Formula; System; Theory; Remark; Energy relative to adsorbed N [eV]
atomic nitrogen incorporated interstitially just below the (101̄1)-oriented Ru surface; least strongly bound atom of the N adlayer (10.6 nm⁻², 7 per cell), lowest-energy site at a depth of 2.15 to 4.3 Å, other adatoms remaining on the surface; r2SCAN+rVV10 on rescaled rev-vdW-DF2 geometries; "the same calculation in rev-vdW-DF2 missed its lab check on pure metals; reference state: metastable, as a structure with two adatoms bonded lies lower"; 0.92